Computed values

Crystal & Space group & Case & Theory & ¹¹⁵In nuclear quadrupole coupling constant [MHz] & Integrated spin magnetization in the atom's Voronoi volume [electrons] \\
\hline
c-diindium trioxide & - & Co_In, charge +1, spin 1/2, on the In site with 6 O at a mean 2.18 Å, about S6 symmetry, nucleus: In with 6 O at 2.12 to 2.27 Å, 3.3 Å from the atom with the most spin, mean of 6 alike & DD-PBE0 on HSE06 geometries & 156 & 0.002 \\
indium gallium zinc oxide & P2/m, no. 10 & V_O–V_In pair, Ga and Zn ordered in rows, charge 0, spin 1/2, on the In site with 6 O at a mean 2.19 Å and the O site with 3 In and 1 Zn at a mean 2.12 Å, about Cs symmetry, nucleus: In with 6 O at 2.15 to 2.21 Å, 3.82 Å from the atom with the most spin & r²SCAN on HSE06 geometries & 138 & 0.000 \\